formula & case & functional & result \\
\hline
Co_Al at the Σ5 (210)[001] STGB in L1₂ Al3Sc & most stable site, one solute atom per 1.12 nm² & r2SCAN meta-GGA & closest Co-Al separation at the solute atom 2.38 Å; closest Co-Sc separation at the solute atom 3.02 Å; magnetic moment of the Co solute (Hirshfeld) 0.00 μB; site volume of the Co solute from Voronoi tessellation 15.9 Å3 \\
Co substituting for Rh at the Σ5 (310)[001] symmetric tilt grain boundary in RhAl with the CsCl structure & most stable site, one solute atom per 0.84 nm² & r2SCAN meta-GGA & closest Co-Al separation at the solute atom 2.46 Å; closest Co-Rh separation at the solute atom 2.46 Å; magnetic moment of the Co solute (Hirshfeld) 1.33 μB; site volume of the Co solute from Voronoi tessellation 13.8 Å3 \\